Simulation summary

compound	symmetry	case	method	E$_{f}$ [eV/atom]	measured
In$_{2}$SnO$_{5}$	Pnma, orthorhombic	-	r2SCAN+rVV10	-1.9	-
InBS$_{3}$	P6$_{1}$, hexagonal	-	r2SCAN+rVV10	-0.6	-
Mg$_{3}$B$_{6}$C$_{8}$	P2$_{1}$/c, monoclinic	-	r2SCAN	-0.2	-
ZrAg$_{4}$As$_{3}$	P2$_{1}$/c, monoclinic	-	r2SCAN+rVV10	-0.3	-
Mn5Al2Si3	P4mm	-	r2SCAN	-0.3	-
SrTiNb2N5	Cmcm	-	r2SCAN	-1.4	-
Mo$_{3}$Mn$_{2}$C	I4/mmm, tetragonal	-	r2SCAN	0.1	-
Ni$_{3}$GaAs$_{3}$	P3m1, trigonal	-	r2SCAN+rVV10	-0.2	-
chalcopyrite copper aluminum diselenide	I$\bar{4}$2d, tetragonal	-	r2SCAN	-0.8	-
MoCoPt$_{2}$	C2/m, monoclinic	-	r2SCAN	-0.3	-
HfTiSbSe$_{6}$	P2$_{1}$/m, monoclinic	-	r2SCAN+rVV10	-1.0	-
Fe3Zn3Ge4	Im-3m	-	r2SCAN	0.2	-
Ca$_{3}$HfO$_{5}$	P$\bar{1}$, triclinic	-	r2SCAN	-3.4	-
MnNb$_{3}$Se$_{8}$	P$\bar{3}$m1, trigonal	-	r2SCAN+rVV10	-0.9	-
Ca$_{3}$LaGaSb$_{4}$	P2$_{1}$/m, monoclinic	-	r2SCAN	-1.1	-
Ta$_{3}$Si$_{2}$	P4/mbm, tetragonal	NSP calculation	r2SCAN	-0.6	-
CuTi2N3	R-3m	no spin	r2SCAN	-1.3	-
SrZn$_{2}$MoN$_{4}$	Pc, monoclinic	-	r2SCAN	-0.6	-
YNiZn$_{4}$	P6$_{3}$/mmc, hexagonal	-	r2SCAN	-0.4	-
ScCr$_{2}$As$_{2}$	Cmcm, orthorhombic	-	r2SCAN+rVV10	-0.7	-
TiNbMn$_{2}$	Fm$\bar{3}$m, cubic	-	r2SCAN	-0.1	-
Pd6B	C2/c	-	r2SCAN	-0.2	-
Ba$_{2}$LaTi$_{3}$H$_{3}$O$_{6}$	P4/mmm, tetragonal	-	r2SCAN	-2.5	-
LiMgNiMoO4	I-4m2	-	r2SCAN+U	-2.1	-
Pd3SnO5	Cmmm	-	r2SCAN+rVV10	-0.9	-
LiBC	F-43m	-	r2SCAN	0.2	-
NaSrCd$_{2}$GeBi	P2$_{1}$/m, monoclinic	-	r2SCAN	-0.4	-
SnGe$_{2}$Sb	P2$_{1}$/m, monoclinic	-	r2SCAN+rVV10	0.0	-
AuAlSi2	P21/m	-	r2SCAN	-0.2	-
Al2ZrN3	R3m	-	r2SCAN	-1.6	-
Ga2SiO5	P321	-	r2SCAN	-2.4	-
cuprous ferrite	P3m1, trigonal	-	r2SCAN+U	-1.0	CuFeO2 (R-3m): formation enthalpy -127.3 kcal/mol (single crystal, 298 K)